Calculated properties

compound	symmetry	system	functional	remark	result
LaFCl2	R3m	+1.5% uniaxial strain along [1-100], other dimensions held	rev-vdW-DF2	doubtful: the pseudopotential, basis or grid may have caused an error	electron effective mass 2.77 m_e
NpNi2Si2	I4/mmm	-	DFT (r2SCAN)	-	density of states within about 0.4 eV of the Fermi level 0.996 states/eV per atom; spin polarisation near the Fermi level -4.58 %; largest spin moment on one atom 3.378 μB
KLiSe	P4/nmm, No. 129	-	MS2	doubtful: it includes the strain energy of another functional's geometry	formation energy -1.30 eV/atom
TiSnPtS₆	R3, No. 146	under biaxial strain of -1% in the (0001) plane	r2SCAN+D3(BJ)	-	hole mass (harmonic mean over directions) 1.121 m_e; energy relative to the unstrained cell 2.090 meV/atom; mean in-plane stress, positive in tension -1.551 GPa